Computed values

Formula & Method & Distance to the nearest Re atom (at the step's foot) [Å] & Bader charge (at the step's foot) [e] & Magnitude of its Hirshfeld spin moment (at the step's foot) [μB] \\
\hline
a single Au adatom at an A step (with a square microfacet) of Re(0001) & r2SCAN+rVV10 & 2.73 & -0.47 & 0.00 \\